Computed values

Al4ZnIr3Ca2 in P-4m2, no. 115 by r2SCAN -> permittivity at 633 nm (ε1) -11, permittivity at 633 nm (ε2) 16
GaBa3O in Pm-3m, no. 221 by r²SCAN+rVV10 -> permittivity at 633 nm (ε1) 1.3, permittivity at 633 nm (ε2) 9.4
In3Ir2Nb3 in P-62m, no. 189 by r2SCAN -> permittivity at 633 nm (ε1) 1.6, permittivity at 633 nm (ε2) 22
La6GeAs2S3 in C2/m, no. 12 by r²SCAN+rVV10 -> permittivity at 633 nm (ε1) 5.2, permittivity at 633 nm (ε2) 4.6
In2ScBa in P4/mmm, no. 123 by r2SCAN -> permittivity at 633 nm (ε1) -5.0, permittivity at 633 nm (ε2) 20
Pt4Ba2Sb3As in P-4m2, no. 115 by r2SCAN -> permittivity at 633 nm (ε1) -3.5, permittivity at 633 nm (ε2) 12
SrPd2InSn in P21/m by r2SCAN -> permittivity at 633 nm (ε1) -10, permittivity at 633 nm (ε2) 9.1
Zn4La3Ge2 in C2/m, no. 12 by r2SCAN -> permittivity at 633 nm (ε1) 3.4, permittivity at 633 nm (ε2) 19
Mo2WTe4S2 in P3m1, no. 156 by r²SCAN+rVV10 -> permittivity at 633 nm (ε1) 15, permittivity at 633 nm (ε2) 15
Pd4Cu3Ga2 in P-3m1 by r2SCAN -> permittivity at 633 nm (ε1) -9.5, permittivity at 633 nm (ε2) 11
CoAgTe4 in C2/m, no. 12 by r²SCAN+rVV10 -> permittivity at 633 nm (ε1) -3.5, permittivity at 633 nm (ε2) 27
SnPd4Sb in C2/m, no. 12 by r2SCAN -> permittivity at 633 nm (ε1) -4.7, permittivity at 633 nm (ε2) 16
Hf4RuIr3 in I4/mmm by r2SCAN -> permittivity at 633 nm (ε1) 1.1, permittivity at 633 nm (ε2) 16
Hf4PtGa3 in Pmm2 by r2SCAN -> permittivity at 633 nm (ε1) -0.88, permittivity at 633 nm (ε2) 17
Sr2Au3Al5 in Ibam by r2SCAN -> permittivity at 633 nm (ε1) -8.2, permittivity at 633 nm (ε2) 16
Ni2YbP2 in I4/mmm, no. 139 by r2SCAN -> permittivity at 633 nm (ε1) 0.05, permittivity at 633 nm (ε2) 15
AlIr4Ti3 in Pmma, no. 51 by r2SCAN -> permittivity at 633 nm (ε1) 13, permittivity at 633 nm (ε2) 24
ZrLaAsO in P4/nmm, no. 129 by r2SCAN -> permittivity at 633 nm (ε1) 9.3, permittivity at 633 nm (ε2) 3.3
IrNiSc2 in P4/mmm, no. 123 by r2SCAN -> permittivity at 633 nm (ε1) -3.4, permittivity at 633 nm (ε2) 8.7
InRuTi2 in P4/mmm, no. 123 by r2SCAN -> permittivity at 633 nm (ε1) 2.5, permittivity at 633 nm (ε2) 35
Ag2In5 in I4/mmm by r2SCAN -> permittivity at 633 nm (ε1) -38, permittivity at 633 nm (ε2) 15
URu2Rh in P4/mmm by r2SCAN -> permittivity at 633 nm (ε1) -0.40, permittivity at 633 nm (ε2) 42
SnInIrSr in R3m, no. 160 by r2SCAN -> permittivity at 633 nm (ε1) -3.5, permittivity at 633 nm (ε2) 14
GaAu2MgCa in I-4m2, no. 119 by r2SCAN -> permittivity at 633 nm (ε1) -19, permittivity at 633 nm (ε2) 11